Crystal	Symmetry	Method	Calculated smallest direct gap [eV]	expt.
BeSe	P-3m1	r2SCAN+D3(BJ)	4.769	BeSe (zincblende, F-43m): smallest direct gap = 5.5 eV (direct gap at zone centre)